Calculated properties

formula & space group & case & functional & remark & minimum eigenvalue of ΔP$_{ij}$ = P$_{ij}$(saddle) − ⟨P$_{ij}$(ground state)⟩, averaged over orientations, P being the elastic dipole tensor (positive for expansion) [eV] & intermediate principal component of the activation elastic dipole, saddle point minus orientation-averaged ground state (positive if it expands the crystal) [eV] & max. principal value of the migration dipole tensor, transition state minus orientational average of the ground state (> 0 for expansion) [eV] \\
\hline
boron nitride (BN) & F-43m & migration of the C interstitial, path: the lowest for long-range travel, charge +2 & r²SCAN & not checked against measurements & -11.4 & -4.0 & 18.9 \\
fcc gold & - & $\mathrm{V_{Au}}$-mediated $\mathrm{Al_{Au}}$ diffusion, path: the lowest for long-range travel & GGA-PBEsol & a rival form or path lies close; this method missed its lab check & 1.1 & 3.1 & 5.4 \\
low quartz (silicon dioxide) & - & migration of the H interstitial, path: the lowest for long-range travel along one line, charge -1 & HSE & a rival form or path lies close; not checked against measurements & -3.7 & -1.2 & 1.6 \\
ferroelectric orthorhombic hafnium dioxide & - & migration of the Pd interstitial, path: the lowest for long-range travel along one line, charge 0 & r²SCAN & not checked against measurements & -5.1 & 5.3 & 13.6 \\
metallic rhodium (Rh) & Fm-3m & $\mathrm{V_{Rh}}$-mediated $\mathrm{Ni_{Rh}}$ diffusion, path: the lowest for long-range travel & GGA-PBEsol & this method missed its lab check & -0.4 & 0.6 & 11.2 \\
InGaZnO4 & P2/m & Ca migration by the interstitial mechanism, with its cations ordered, path: the lowest for long-range travel along one line, charge +2 & r²SCAN & a rival form or path lies close; not checked against measurements & -1.6 & 1.1 & 1.3 \\
monoclinic zirconium oxide & - & migration of the Al interstitial, path: the lowest for long-range travel within one plane, charge +3 & HSE & not checked against measurements & -13.0 & 8.3 & 17.9 \\
zinc-blende Si$_{0.5}$Ge$_{0.5}$ & F-43m & migration of the Sn interstitial, an ordered alloy, path: the lowest for long-range travel, charge 0 & r²SCAN & a rival form or path lies close; not checked against measurements & -10.7 & -1.3 & 11.7 \\
wurtzite AlN & P63mc & Li migration by the interstitial mechanism, path: the lowest for long-range travel along one line, charge +1 & r²SCAN & not checked against measurements & -1.6 & 4.6 & 4.6 \\
A-lanthanum(III) oxide & - & migration of the Zn interstitial, path: the lowest for long-range travel within one plane, charge 0 & GGA-PBEsol & not checked against measurements & 2.2 & 10.8 & 24.7 \\
zinc-blende gallium(III) arsenide & - & $\mathrm{V_{Ga}}$-mediated $\mathrm{Sn_{Ga}}$ diffusion, path: the lowest for long-range travel, charge -2 & GGA-PBEsol & a rival form or path lies close; the same calculation in r2SCAN missed its lab check & -2.6 & 0.9 & 5.1 \\
fcc nickel & - & migration of the N interstitial, path: the lowest for long-range travel & GGA-PBEsol & the same calculation in RPBE missed its lab check & -6.2 & 7.0 & 7.0 \\